beta-As2Te3 in R-3m, rhombohedral
functional: DFT-PBE
computed band gap: 0.3 eV
measured: As2Te3 (C2/m): band gap 1.0 eV (298 K)

AgBa2IrO6 in I4/m, tetragonal
functional: DFT-r2SCAN
computed band gap: 0.2 eV